DFT results

Compound, Symmetry, Method, Incompressibility [GPa]
CdZnI3Br, "P1, No. 1", MACE-MPA-0+D3(BJ) (machine-learned potential), 8
RaSrMgMoO6, "F-43m, No. 216", DFT (PBEsol), 133
ScAgZnSn, "Pmmm, No. 47", hybrid DFT (HSE06), 78
LiHfRhSi, "F-43m, No. 216", PET-MAD-S 1.6 (machine-learned potential), 149
Ti3Ge, "Pm-3n, No. 223", DFT (LDA), 147
Be3CdTe4, "Cm, No. 8", DFT (r2SCAN), 53
MgPtCuTl, "F-43m, No. 216", hybrid DFT (HSE06), 108
Ba4CuPdO6, C2/m, PET-OMat-S (machine-learned potential), 83